binary-encounter-Bethe (BEB) theory on G0W0 levels//ωB97X-D3(BJ) predicts that gaseous Ni(CO)2 (name: dicarbonylnickel) (remark: not checked against measurements) has a total cross section for ionization by electron impact at 50 eV of 9.26 Å², a total cross section for ionization by electron impact at 70 eV of 10.4 Å², a total cross section for ionization by electron impact at 100 eV of 10.8 Å², a total cross section for ionization by electron impact at 200 eV of 9.83 Å², a total cross section for ionization by electron impact at 500 eV of 6.63 Å² and a total cross section for ionization by electron impact at 1000 eV of 4.29 Å².

binary-encounter-Bethe (BEB) theory on Hartree-Fock orbitals with an ωB97M-V threshold predicts that gaseous YCl2(NiPr2) (name: dichloro(diisopropylamido)yttrium) (remark: not checked against measurements) has a total cross section for ionization by electron impact at 50 eV of 25.8 Å², a total cross section for ionization by electron impact at 70 eV of 27.5 Å², a total cross section for ionization by electron impact at 100 eV of 26.7 Å², a total cross section for ionization by electron impact at 200 eV of 21.1 Å², a total cross section for ionization by electron impact at 500 eV of 12.3 Å² and a total cross section for ionization by electron impact at 1000 eV of 7.47 Å².

binary-encounter-Bethe (BEB) theory on G0W0 levels//ωB97X-D3(BJ) gives gaseous Mo(N2) (name: (dinitrogen)molybdenum) (remark: not checked against measurements) a total cross section for ionization by electron impact at 50 eV of 9.81 Å², a total cross section for ionization by electron impact at 70 eV of 10.0 Å², a total cross section for ionization by electron impact at 100 eV of 9.61 Å², a total cross section for ionization by electron impact at 200 eV of 7.60 Å², a total cross section for ionization by electron impact at 500 eV of 4.49 Å² and a total cross section for ionization by electron impact at 1000 eV of 2.73 Å².

binary-encounter-Bethe (BEB) theory on G0W0 levels//ωB97X-D3(BJ) predicts that gaseous Ru(tBu-dad) (name: (1,4-di-tert-butyl-1,4-diazabutadiene)ruthenium) (remark: not checked against measurements; a ground state's spin is unsure) has a total cross section for ionization by electron impact at 50 eV of 41.5 Å², a total cross section for ionization by electron impact at 70 eV of 43.2 Å², a total cross section for ionization by electron impact at 100 eV of 41.6 Å², a total cross section for ionization by electron impact at 200 eV of 32.7 Å², a total cross section for ionization by electron impact at 500 eV of 19.1 Å² and a total cross section for ionization by electron impact at 1000 eV of 11.5 Å².

binary-encounter-Bethe (BEB) theory on G0W0 levels//ωB97X-D3(BJ) predicts that gaseous Hf(NMe2)3(OEt) (name: tris(dimethylamido)(ethoxo)hafnium) (remark: not checked against measurements) has a total cross section for ionization by electron impact at 50 eV of 37.3 Å², a total cross section for ionization by electron impact at 70 eV of 39.4 Å², a total cross section for ionization by electron impact at 100 eV of 38.3 Å², a total cross section for ionization by electron impact at 200 eV of 30.4 Å², a total cross section for ionization by electron impact at 500 eV of 17.8 Å² and a total cross section for ionization by electron impact at 1000 eV of 10.8 Å².

binary-encounter-Bethe (BEB) theory on G0W0 levels//ωB97X-D3(BJ) predicts that gaseous HfH(NMe2) (name: (dimethylamido)hydridohafnium) (remark: not checked against measurements; the spin-orbit correction may lower a closed shell slightly too much) has a total cross section for ionization by electron impact at 50 eV of 15.2 Å², a total cross section for ionization by electron impact at 70 eV of 15.4 Å², a total cross section for ionization by electron impact at 100 eV of 14.5 Å², a total cross section for ionization by electron impact at 200 eV of 11.1 Å², a total cross section for ionization by electron impact at 500 eV of 6.35 Å² and a total cross section for ionization by electron impact at 1000 eV of 3.82 Å².

binary-encounter-Bethe (BEB) theory on G0W0 levels//ωB97X-D3(BJ) gives gaseous Ru(chd)(CO) (name: carbonyl(1,3-cyclohexadiene)ruthenium) (remark: not checked against measurements) a total cross section for ionization by electron impact at 50 eV of 25.3 Å², a total cross section for ionization by electron impact at 70 eV of 26.5 Å², a total cross section for ionization by electron impact at 100 eV of 25.8 Å², a total cross section for ionization by electron impact at 200 eV of 20.5 Å², a total cross section for ionization by electron impact at 500 eV of 12.1 Å² and a total cross section for ionization by electron impact at 1000 eV of 7.36 Å².

binary-encounter-Bethe (BEB) theory on Hartree-Fock orbitals with an ωB97M-V threshold gives gaseous Ru(vtms)(CO)3 (name: tricarbonyl(vinyltrimethylsilane)ruthenium) (remark: not checked against measurements) a total cross section for ionization by electron impact at 50 eV of 26.2 Å², a total cross section for ionization by electron impact at 70 eV of 28.4 Å², a total cross section for ionization by electron impact at 100 eV of 28.2 Å², a total cross section for ionization by electron impact at 200 eV of 23.0 Å², a total cross section for ionization by electron impact at 500 eV of 13.8 Å² and a total cross section for ionization by electron impact at 1000 eV of 8.46 Å².

binary-encounter-Bethe (BEB) theory on G0W0 levels//ωB97X-D3(BJ) predicts that gaseous Re(NH2) (name: amidorhenium) (remark: not checked against measurements) has a total cross section for ionization by electron impact at 50 eV of 10.3 Å², a total cross section for ionization by electron impact at 70 eV of 10.3 Å², a total cross section for ionization by electron impact at 100 eV of 9.75 Å², a total cross section for ionization by electron impact at 200 eV of 7.53 Å², a total cross section for ionization by electron impact at 500 eV of 4.36 Å² and a total cross section for ionization by electron impact at 1000 eV of 2.63 Å².

binary-encounter-Bethe (BEB) theory on G0W0 levels//ωB97X-D3(BJ) gives gaseous Co(MeCp)(C4H6) (name: (butadiene)(methylcyclopentadienyl)cobalt) (remark: not checked against measurements) a total cross section for ionization by electron impact at 50 eV of 27.8 Å², a total cross section for ionization by electron impact at 70 eV of 29.7 Å², a total cross section for ionization by electron impact at 100 eV of 29.4 Å², a total cross section for ionization by electron impact at 200 eV of 24.1 Å², a total cross section for ionization by electron impact at 500 eV of 14.6 Å² and a total cross section for ionization by electron impact at 1000 eV of 9.03 Å².

binary-encounter-Bethe (BEB) theory on G0W0 levels//ωB97X-D3(BJ) predicts that gaseous TeMe(vinyl) (name: methyl(vinyl)tellurium) (remark: not checked against measurements) has a total cross section for ionization by electron impact at 50 eV of 14.1 Å², a total cross section for ionization by electron impact at 70 eV of 14.2 Å², a total cross section for ionization by electron impact at 100 eV of 13.3 Å², a total cross section for ionization by electron impact at 200 eV of 10.0 Å², a total cross section for ionization by electron impact at 500 eV of 5.65 Å² and a total cross section for ionization by electron impact at 1000 eV of 3.37 Å².

binary-encounter-Bethe (BEB) theory on G0W0 levels//ωB97X-D3(BJ) predicts that gaseous ZrCl2(OiPr) (name: dichloro(isopropoxo)zirconium) (remark: not checked against measurements) has a total cross section for ionization by electron impact at 50 eV of 20.8 Å², a total cross section for ionization by electron impact at 70 eV of 21.8 Å², a total cross section for ionization by electron impact at 100 eV of 21.2 Å², a total cross section for ionization by electron impact at 200 eV of 16.7 Å², a total cross section for ionization by electron impact at 500 eV of 9.72 Å² and a total cross section for ionization by electron impact at 1000 eV of 5.88 Å².

binary-encounter-Bethe (BEB) theory on G0W0 levels//ωB97X-D3(BJ) predicts that gaseous HfF(NH3) (name: amminefluorohafnium) (remark: not checked against measurements) has a total cross section for ionization by electron impact at 50 eV of 11.5 Å², a total cross section for ionization by electron impact at 70 eV of 11.5 Å², a total cross section for ionization by electron impact at 100 eV of 10.9 Å², a total cross section for ionization by electron impact at 200 eV of 8.47 Å², a total cross section for ionization by electron impact at 500 eV of 4.97 Å² and a total cross section for ionization by electron impact at 1000 eV of 3.02 Å².

binary-encounter-Bethe (BEB) theory on G0W0 levels//ωB97X-D3(BJ) predicts that gaseous MnCp(CO)2(NCMe) (name: (acetonitrile)dicarbonyl(cyclopentadienyl)manganese) (remark: not checked against measurements) has a total cross section for ionization by electron impact at 50 eV of 27.9 Å², a total cross section for ionization by electron impact at 70 eV of 30.0 Å², a total cross section for ionization by electron impact at 100 eV of 29.9 Å², a total cross section for ionization by electron impact at 200 eV of 24.7 Å², a total cross section for ionization by electron impact at 500 eV of 15.0 Å² and a total cross section for ionization by electron impact at 1000 eV of 9.25 Å².

binary-encounter-Bethe (BEB) theory on G0W0 levels//ωB97X-D3(BJ) predicts that gaseous ScI2 (name: scandium diiodide) (remark: not checked against measurements) has a total cross section for ionization by electron impact at 50 eV of 15.8 Å², a total cross section for ionization by electron impact at 70 eV of 15.4 Å², a total cross section for ionization by electron impact at 100 eV of 14.0 Å², a total cross section for ionization by electron impact at 200 eV of 10.2 Å², a total cross section for ionization by electron impact at 500 eV of 5.64 Å² and a total cross section for ionization by electron impact at 1000 eV of 3.34 Å².

binary-encounter-Bethe (BEB) theory on G0W0 levels//ωB97X-D3(BJ) predicts that gaseous ZrH2F (name: fluorodihydridozirconium) (remark: not checked against measurements) has a total cross section for ionization by electron impact at 50 eV of 6.98 Å², a total cross section for ionization by electron impact at 70 eV of 7.26 Å², a total cross section for ionization by electron impact at 100 eV of 7.05 Å², a total cross section for ionization by electron impact at 200 eV of 5.65 Å², a total cross section for ionization by electron impact at 500 eV of 3.39 Å² and a total cross section for ionization by electron impact at 1000 eV of 2.08 Å².